Formula & Functional & Remark & Adsorption energy at the step foot, relative to the free atom (negative = bound) [eV] \\
\hline
stepped Ta(110) surface with a single Nb adatom at a close-packed step & DFT (PBEsol) & the same calculation in r2SCAN+rVV10 missed its lab check on metal adatoms & -7.600 \\